## (11-20) Cd5SSe2Te2 surface (#160), 6.7-Å-thick slab
DFT-PBE results
γ_surf: 0.24 J/m^2

## CsRbSb2O6 (#225)
SevenNet-0 (machine-learned potential) results
heat of formation: -1.35 eV atom⁻¹

## Mg3Zn5S8 (#6)
DFT-r2SCAN results
remark: doubtful: it includes the strain energy of another functional's geometry
heat of formation: -1.21 eV atom⁻¹

## Al2Ga2PSb3 (#38), neutral Ga_Al (next to 2 P and 2 Sb), 32-atom cell, chemical potentials of the pure elements
PET-OMat-S+D3(BJ) (machine-learned potential) results
defect formation energy: 0.16 eV

## (010) InGaN2 surface (#26), 11.8-Å-thick slab
DFT-PBE results
electron affinity χ: 4.62 eV

## (100) TiGeSi surface (#15), 8.5-Å-thick slab
DFT-PBEsol results
E_vac − EF: 4.27 eV

## (110) MgO surface, 10.4-Å-thick slab
DFT (LDA) results
remark: doubtful: it includes the strain energy of another functional's geometry
γ_surf: 2.63 J/m^2
lab value: MgO (Fm-3m): mean surface energy = 1 J/m² (298 K, in vacuum or inert gas)

## (10-10) TaNb2C3 surface (#164), 8.2-Å-thick slab
DFT-PBEsol results
mean nearest-neighbour distance: 2.083 Å
z_max − z_min of the slab's atomic positions: 6.960 Å
minimum nearest-neighbour distance: 2.011 Å

## InAlGa2O6 (#146)
DFT (LDA) results
excess enthalpy over a mechanical mixture of R3 InGa3O6 and R3 InAl3O6: 2.458 meV/atom

## GeSiP2, two-dimensional crystal
r2SCAN+rVV10 results
calculated width of the largest electronic gap close to EF: 2.001 eV
calculated ε(lowest unoccupied) − ε(highest occupied): 2.001 eV

## (100) In3P2Sb surface (#119), 8.6-Å-thick slab
DFT (LDA) results
IP: 4.89 eV

## PbSe, (001) film, about 9 Å thick, with Ba for the outermost Pb
DFT-PBEsol results
mean nearest-neighbour distance: 3.085 Å
out-of-plane distance between the outermost atoms: 6.291 Å
separation between a replacement atom and the closest atom in the rest of the thin film: 3.085 Å

## (10-11) ilmenite-type LiNbO3 surface (#148), 17.3-Å-thick slab
r2SCAN+D3(BJ) results
γ_surf: 1.08 J/m^2

## galena (PbS) (Fm-3m), (110) surface, 10.4 Å film
DFT-r2SCAN results
remark: doubtful: it includes the strain energy of another functional's geometry
γ_surf: 0.55 J/m^2

## (110) NaCl-type NaH surface, 8.5-Å-thick slab
revPBE+D3 results
IP: 4.11 eV

## AuCuIn8 (C222), (010) surface, 12.2 Å film
AM05 results
remark: doubtful: it includes the strain energy of another functional's geometry
γ_surf: 0.48 J/m^2

## GeSi3O8 (C2), neutral Si vacancy (site 1 of 2), 24-atom cell, from the pure elements
DFT-PBEsol results
defect formation energy: 15.96 eV

## Sb4SSe3Te2 (#1)
MS2 results
calculated width of the largest electronic gap close to EF: 0.440 eV
calculated ε(lowest unoccupied) − ε(highest occupied): 0.440 eV

## Mg2CdZnS4 (#156)
DFT-PBE results
C13: 38.91 GPa
C33: 97.07 GPa
C44: 17.51 GPa

## (010) Cd2ZnSeTe2 surface (#44), 6.6-Å-thick slab
DFT-r2SCAN results
mean nearest-neighbour distance: 2.640 Å
z_max − z_min of the slab's atomic positions: 5.011 Å
minimum nearest-neighbour distance: 2.484 Å

## Ti2CN (#166), W_Ti (next to 6 N), dopant: W, 25%
WC results
average DOS within approximately ±0.4 eV of the Fermi level: 0.341 states/eV per atom

## ScTeI, two-dimensional crystal
WC results
remark: doubtful
electron affinity χ: 4.55 eV

## WMo3Se2Te6 (#6), two-dimensional crystal, layer number N = 1
DFT-r2SCAN results
average DOS within approximately ±0.2 eV of the Fermi level: 0.205 states/eV per atom

## PdAu (#166), Ag_Au, +0.8% biaxial strain in the (0001) plane (cubic {111}), 1 in 16 substituted
revPBE results
remark: doubtful
average DOS within approximately ±0.4 eV of the Fermi level: 0.612 states/eV per atom